## CuBr-IV (P4/nmm, No. 129)
hybrid DFT (HSE06) results
calculated smallest valence-to-conduction band separation at the same k-point: 2.52 eV
experimental value: CuBr (F-43m): band gap = 3.08 eV (direct)